| compound | space group | system | functional | hole mass (harmonic mean over directions) [m_e] |
|---|---|---|---|---|
| Na2SSeSr | P-3m1 | (2,2) superlattice | WC | 0.702 |
| Ag2Cd2CsRbSe4 | P-4m2 | (2,2) superlattice | r2SCAN meta-GGA | 0.854 |